Calculations on O$_3$(ads) on Rh(111) (1.9 CH3C5H4/nm² preadsorbed) (lateral cell area: 1.57 nm²) with rev-vdW-DF2 (remark: an adsorbed state may be short-lived; it may split as it lands) yield a closest O(ads)–Rh(surf) contact of 1.99 Å and a r$_{max}$(O–O), adsorbate-internal bonds of 1.45 Å.